DFT results

Within r2SCAN, Fe3ZnAlB3 (space group Cmcm) (remark: the magnetic order is undecided) is found to have an energy gain of the FM state over the most stable alternative spin configuration of 2 meV per magnetic atom.